DFT results

Q: What does PET-OMAD-S (machine-learned potential) give for GaAlBN3 (space group P3m1)?
A: The B0 is 221 GPa.

Task: estimate the BLYP result for Sc3AlN4 (space group P4/mmm).
Answer: average volume per atom 11.2 A^3/atom

Q: What does PBEsol give for AgCuO (space group Cmme) (+1% uniaxial strain along [001]) (remark: without LO-TO splitting)?
A: The ω_max(Γ) is 677 cm⁻¹.

Q: What does PET-OMAD-S (machine-learned potential) give for MgN2 (space group I4/mmm)?
A: The average volume per atom is 9.6 A^3/atom.